First-principles data

r2SCAN+rVV10 gives PbTmInBr6 [P-31c] a hole mass (in the ab plane) of 1.2 m_e and a hole mass (along c) of 24 m_e.

r2SCAN predicts that K3VO3S [P2_1/m, No. 11] has an electron mass (along b) of 4.5 m_e, an electron mass (at 12° from a) of 7.1 m_e and an electron mass (at 12° from the normal to the ab plane) of 11 m_e.

r2SCAN predicts that GaCr3HfSe8 [R3m, No. 160] has a sizes of spin moments (with spin-orbit coupling, Cr) of 2.89 μB.

r2SCAN+U predicts that FeSO4·2H2O [Pccn, No. 56] has a field gradient Vzz (Fe) of 21.8 ×10²¹ V/m², a field gradient's asymmetry (Fe) of 0.33, a field gradient Vzz (S) of 0.34 ×10²¹ V/m², a field gradient's asymmetry (S) of 0.29, a quadrupole coupling size (S) of 0.564 MHz and a highest NQR line (S) of 0.286 MHz.

r2SCAN predicts that Ra2TcF8 [C2/m, No. 12] has a hole mass (at 2° from c) of 13 m_e.

r2SCAN predicts that Na3Th(CO3)4 [R32, No. 155] has an energy above hull of 69 meV/atom, a cohesive energy of 5.64 eV/atom, a density of 3.64 g/cm³ and a formation energy with spin-orbit coupling of -1.953 eV/atom.

r2SCAN gives CaLaRh2As2 [Imm2] a volume of 21.5 Å³ per atom.

r2SCAN predicts that Zr2CoCu [Amm2, No. 38] (remark: elastically unstable) has an elastic constant (C11) of 189 GPa, an elastic constant (C12) of 103 GPa, an elastic constant (C13) of 101 GPa, an elastic constant (C22) of 173 GPa, an elastic constant (C23) of 92.4 GPa and an elastic constant (C33) of 205 GPa.

r2SCAN gives HoNiC2 [Amm2] a bulk modulus of 173 GPa.

r2SCAN+rVV10 predicts that C17H10Br2F2N6 [P2_1/m, No. 11] has a formation energy of -0.02 eV per atom.

r2SCAN gives Sr2Rh3As4 [P4mm, No. 99] a formation energy of -0.86 eV per atom.

r2SCAN+rVV10 predicts that Au3NbSe4 [P-43m, No. 215] has a shear modulus of 17.5 GPa, a Young's modulus of 45.2 GPa, a Poisson ratio of 0.29, a density of 7.68 g/cm³, a hydrostatic bulk modulus of 35.9 GPa and a universal anisotropy index of 0.63.

r2SCAN gives V2Pd2C [R-3m, No. 166] a site moments (V) of 0.12 μB.

r2SCAN predicts that KAgIrF6 [P312, No. 149] has an electrons per atom (filled shells, K 3p) of 6.0, a band centre from the valence band top (filled shells, K 3p) of -11.97 eV, an electrons per atom (filled shells, Ag 4d) of 9.9, a band centre from the valence band top (filled shells, Ag 4d) of -1.22 eV, an electrons per atom (filled shells, Ir 5d) of 6.4 and a band centre from the valence band top (filled shells, Ir 5d) of -3.30 eV.

r2SCAN predicts that LaAsS [Pnma] has a shear modulus of 47.7 GPa, a Young's modulus of 118 GPa, a Poisson ratio of 0.24, a density of 5.66 g/cm³, a hydrostatic bulk modulus of 75.8 GPa and a universal anisotropy index of 0.25.

r2SCAN gives Y3Cu4Si4 [Immm] a mean Bader charge (Y) of 1.73 e, a mean Bader charge (Cu) of -0.60 e and a mean Bader charge (Si) of -0.70 e.